Simulation summary

compound & functional & remark & result \\
\hline
a-Si$_{0.66}$Al$_{0.34}$O$_{1.83}$ & r2SCAN & a learned potential made the glass & static dielectric constant 4.523 \\
a-Ge$_{8}$S$_{32}$Te$_{60}$ & r2SCAN+rVV10 & a learned potential made the glass & static dielectric constant 25.4 \\
a-Ge$_{34}$Se$_{66}$ & r2SCAN & a learned potential made the glass & static dielectric constant 8.949 \\
a-Si–N (42.9 at.% Si and 57.1 at.% N) & r2SCAN & a learned potential made the glass & static dielectric constant 8.51; electronic dielectric constant 4.21 \\
a-Zr$_{0.52}$Hf$_{0.27}$Sr$_{0.21}$O$_{x}$N$_{y}$ (N/(N+O) = 0.16) & r2SCAN & a learned potential made the glass & static dielectric constant 19.868 \\
a-In$_{0.77}$Hf$_{0.23}$O$_{1.615}$ & r2SCAN & a learned potential made the glass & static dielectric constant 17.649 \\
a-Ga$_{28}$Ge$_{29}$Se$_{17}$Te$_{26}$ & r2SCAN & a learned potential made the glass & static dielectric constant 17.234 \\
amorphous B54N46 at 2.716 g/cm³ & r2SCAN & a learned potential made the glass & static dielectric constant 9.027 \\
a-Si$_{0.61}$Sr$_{0.16}$Al$_{0.13}$Ca$_{0.1}$O$_{1.675}$ & r2SCAN & a learned potential made the glass & static dielectric constant 7.367 \\
a-Si$_{0.72}$Y$_{0.28}$O$_{x}$N$_{y}$ (N/(N+O) = 0.6) & r2SCAN & a learned potential made the glass & static dielectric constant 11.721 \\
a-Si$_{0.62}$Al$_{0.31}$B$_{0.07}$O$_{1.81}$ & r2SCAN & a learned potential made the glass & static dielectric constant 4.316 \\
a-In$_{0.82}$Zn$_{0.13}$Sn$_{0.05}$O$_{1.46}$ & r2SCAN & a learned potential made the glass & static dielectric constant 18.177 \\
a-Si$_{0.61}$B$_{0.39}$O$_{1.805}$ & r2SCAN & a learned potential made the glass & static dielectric constant 3.746 \\
a-Ge$_{25}$Se$_{9}$Te$_{66}$ & r2SCAN & a learned potential made the glass & static dielectric constant 28.014 \\
a-Ga$_{28}$Ge$_{6}$Se$_{45}$Te$_{21}$ & r2SCAN & a learned potential made the glass & static dielectric constant 14.962 \\
a-Ta$_{0.84}$Ge$_{0.09}$Ti$_{0.07}$O$_{2.42}$ & r2SCAN & a learned potential made the glass & static dielectric constant 18.318 \\
a-Si$_{0.68}$Al$_{0.21}$B$_{0.11}$O$_{1.84}$ & r2SCAN & a learned potential made the glass & static dielectric constant 4.302 \\
a-Si$_{0.74}$N$_{0.26}$ (2.586 g/cm3) & r2SCAN & a learned potential made the glass & static dielectric constant 15.472 \\
a-Sn$_{0.54}$In$_{0.29}$Ge$_{0.17}$O$_{1.855}$ & r2SCAN & a learned potential made the glass & static dielectric constant 13.970 \\
a-La$_{0.84}$Al$_{0.16}$O$_{1.5}$ & r2SCAN & a learned potential made the glass & static dielectric constant 22.913 \\
a-N$_{17}$O$_{6}$Si$_{77}$ (2.220 g/cm3) & r2SCAN & a learned potential made the glass & static dielectric constant 14.403 \\
a-Ti$_{0.86}$Nb$_{0.14}$O$_{2.07}$ & r2SCAN & a learned potential made the glass & static dielectric constant 31.242 \\
a-Ta$_{0.87}$Ba$_{0.13}$O$_{2.305}$ & r2SCAN & a learned potential made the glass & static dielectric constant 18.887 \\
a-Si$_{0.69}$Ge$_{0.31}$O$_{2}$ & r2SCAN & a learned potential made the glass & static dielectric constant 4.172 \\
amorphous Al65Ca19P16 oxide & r2SCAN & a learned potential made the glass & static dielectric constant 7.944 \\
a-(ZnO)$_{0.727}$(GeO$_2$)$_{0.203}$(In$_2$O$_3$)$_{0.07}$ & r2SCAN & a learned potential made the glass & static dielectric constant 12.004 \\
a-Si$_{0.89}$Zr$_{0.11}$O$_{2}$ & r2SCAN & a learned potential made the glass & static dielectric constant 4.716 \\
a-Al$_{0.71}$Hf$_{0.29}$O$_{x}$N$_{y}$ (N/(N+O) = 0.06) & r2SCAN & a learned potential made the glass & static dielectric constant 12.463 \\
a-In$_{0.61}$Ga$_{0.29}$Sn$_{0.1}$O$_{1.55}$ & r2SCAN & a learned potential made the glass & static dielectric constant 13.838 \\
amorphous Si37Hf36Zr27 oxide & r2SCAN & a learned potential made the glass & static dielectric constant 13.408 \\
amorphous Si56Mg23Al13B8 oxide & r2SCAN & a learned potential made the glass & static dielectric constant 5.625 \\
a-Si$_{0.74}$Te$_{0.26}$O$_{2}$ & r2SCAN & a learned potential made the glass & static dielectric constant 6.230 \\